First-principles data

tetragonal Hf4PdCu (P4/mmm), Pd_Cu^{0} defect, supercell of 54 atoms by MS-PBEl => DOS within ~0.4 eV of E_F 0.646 states/eV per atom